First-principles data

Crystal	Space group	Functional	Result
trigonal BaIrGaO6	#149	r2SCAN	density of states within about 0.2 eV of the Fermi level 0.521 states/eV per atom
HfTiPd4Al2	P-6m2	r2SCAN	density of states within about 0.2 eV of the Fermi level 0.608 states/eV per atom
V3W2Al	P4/mmm	r2SCAN	density of states within about 0.2 eV of the Fermi level 0.713 states/eV per atom
NbRh2Al3	P4/mmm	PBEsol	density of states within about 0.2 eV of the Fermi level 0.380 states/eV per atom; shear modulus (Hill average) 93.08 GPa; Young's modulus (Hill average) 239.3 GPa; elastic constant C11 309.9 GPa; elastic constant C12 123.0 GPa; elastic constant C13 140.2 GPa